Computed values

At the r²SCAN+rVV10 level, an unsupported 8-cation-layer Hf<sub>0.5</sub>Zr<sub>0.5</sub>O<sub>2</sub> (100) slab cleaved from the tetragonal P42/nmc phase (hkl relative to a 3.6 Å × 3.6 Å × 5.2 Å cell, alternating Hf and Zr cation planes, each surface covered with 4 H<sub>2</sub>O per 37 Å² cell) (remark: not checked against measurements) shows a deviation of the cation interplanar spacing d_1,2 from its bulk value (planes indexed from the surface, averaged over the two film surfaces) of -10.6 %, a deviation of the cation interplanar spacing d_2,3 from its bulk value (planes indexed from the surface, averaged over the two film surfaces) of 7.5 %, a deviation of the cation interplanar spacing d_3,4 from its bulk value (planes indexed from the surface, averaged over the two film surfaces) of -5.2 % and a deviation of the cation interplanar spacing d_4,5 from its bulk value (planes indexed from the surface, averaged over the two film surfaces) of 5.1 %.

At the r²SCAN+rVV10 level, a slab model of the orthorhombic Pca21 HfO<sub>2</sub> (010) surface (free-standing, 6 cation layers) (c as polar axis, both surfaces N-substituted, each with 1 × 2 N replacing 1 × 3 O per 26 Å²) (remark: not checked against measurements) shows a deviation of the cation interplanar spacing d_1,2 from its bulk value (planes indexed from the surface, averaged over the two film surfaces) of -1.7 %, a deviation of the cation interplanar spacing d_2,3 from its bulk value (planes indexed from the surface, averaged over the two film surfaces) of -0.6 % and a deviation of the cation interplanar spacing d_3,4 from its bulk value (planes indexed from the surface, averaged over the two film surfaces) of 0.1 %.

According to r²SCAN+rVV10, a free-standing ZrO<sub>2</sub> slab (parent phase: monoclinic P21/c, orientation: (010), cation layers: 6) (lateral cell dimensions optimized, as-cut areas used, no adsorbates) (remark: this method missed its lab check) has a deviation of the cation interplanar spacing d_1,2 from its bulk value (planes indexed from the surface, averaged over the two film surfaces) of -6.8 %, a deviation of the cation interplanar spacing d_2,3 from its bulk value (planes indexed from the surface, averaged over the two film surfaces) of 2.7 % and a deviation of the cation interplanar spacing d_3,4 from its bulk value (planes indexed from the surface, averaged over the two film surfaces) of 0.1 %.